Simulation summary

With r2SCAN+rVV10 with HSE06 band edges, we obtain for hexagonal NbSe2(0001) on cubic LiI(100) (remark: this method failed a lab check: a barrier's change between two metals on one substrate) an n-type SBH of 4.29 eV and a p-type SBH of 0.669 eV.